First-principles data

| compound | space group | case | theory | isotropic ¹⁴N hfcc [MHz] | ¹⁴N dipolar HFCC A_dip (A∥ = A_iso + 2A_dip) [MHz] | ¹⁴N NQCC [MHz] | η | site spin magnetisation (Voronoi-cell integration) [electrons] | Ns↑ − Ns↓ in the atom's PAW sphere [electrons] |
|---|---|---|---|---|---|---|---|---|---|
| wurtzite aluminum nitride | #186 | Li(Al)-S(N) associate, charge +1, spin 1, about Cs symmetry, nucleus: N with 3 Al at 1.89 to 1.93 Å and 1 Li at 2.10 Å, with the most spin, mean of 2 alike | HSE06 | 11.2 | 17.8 | 5.45 | 0.04 | 0.756 | 0.018 |